Calculated properties

crystal & system & method & S = 0 state energy relative to S = 1 [kJ/mol] \\
\hline
gaseous Ni(C14H20Si2) (C14H20Si2 has SMILES C[Si](C)(c1ccc[cH-]1)[Si](C)(C)[c-]1cccc1) & from the crystal with space group P21/c, 8 formula units per primitive cell & r2SCAN on an unrelaxed geometry taken from a crystal & 92 \\